Calculated properties

[ωB97M-V/SMD//B3LYP-D4 with no outer waters] [MoO3(C6H5O)(OH)]²⁻ anion in water, distorted trigonal bipyramidal, singlet, ligand bound by 1 phenolic O; ligand, in any protonation state: phenolate: Wiberg bond order of the Mo–O bond to the ligand's phenolic group = 0.28, min. WBI(Mo=O) = 1.43, largest Mo=O Wiberg bond index = 1.47, Mo-OH bond order (Wiberg) = 0.60